Calculated properties

DFT-r2SCAN gives orthorhombic C2H3N5O2 in P2_12_12_1 a r2SCAN gap without the coupling of 3.93 eV.
r2SCAN+U gives orthorhombic Cs2MnO4 (caesium manganate) in Pnma a field gradient Vzz (Mn) of 9.83 ×10²¹ V/m², a field gradient's asymmetry (Mn) of 0.01, a quadrupole coupling size (Mn) of 78.4 MHz and a highest NQR line (Mn) of 23.5 MHz.